{"compound": "Pb2Se4SrTl2", "space_group": "C2/m", "method": "SevenNet-l3i5 (machine-learned potential)", "remark": "doubtful: it relaxed to a cell whose proportions differ from the given one's by over 8%", "Hill shear modulus [GPa]": 6.00, "VRH-averaged elastic modulus E [GPa]": 16.26, "VRH Poisson's ratio": 0.354, "isotropic aggregate VP [km/s]": 2.006, "S-wave velocity of the polycrystalline material [km/s]": 0.953, "elastic Debye temperature θD [K]": 98.29}
{"compound": "ordered Cd0.75Zn0.25Te", "space_group": "R3m", "method": "DFT-r2SCAN", "E_form [eV atom⁻¹]": -0.6}
{"compound": "AgAlCl6Cs2", "space_group": "Fm-3m", "method": "M08-SO", "computed band gap Eg [eV]": 6.7}
{"compound": "Cs2MoOBr5", "space_group": "I4mm", "system": "on the lattice of Cs2MoOCl5", "method": "DFT-PBEsol", "largest atomic spin magnetic moment [Bohr magnetons]": 0.430}